First-principles data

crystal; symmetry; theory; computed band gap [eV]
MnLi2SiTe4; I-42m; HSE06; 1.59
HfTiCu; Cmmm; optB88-vdW; 0.00